Simulation summary

At the transition-state theory on optB88-vdW//r2SCAN+rVV10 (no better than guessing on published processes) level, the initial uptake of (2,4-dimethylpentadienyl)(ethylcyclopentadienyl)ruthenium after the inhibitor butanal (100 Pa; a layer with a one-molecule gap in each cell wherever it stays) on adsorbate-free TiN(100) paired with non-crystalline SiO₂ bearing 4.1 OH per square nanometre (p_precursor = 10 Pa) (remark: r2SCAN+rVV10 missed its lab check on sticking probabilities; first steps on ideal surfaces, not a film's selectivity; one patch of a glass that a learned potential made; the limits are for a further step that takes 1 s or no time; the slab has a lower form; this approach missed its lab check on selectivity; uptake on SiO2 is rough; uptake on TiN(100) may be too low) shows a lower limit of log10 of the uptake rate on TiN(100) over that on SiO₂ at 150 °C of -52.8 and a log10(r_TiN(100)/r_SiO₂) upper bound (150 °C) of -48.5.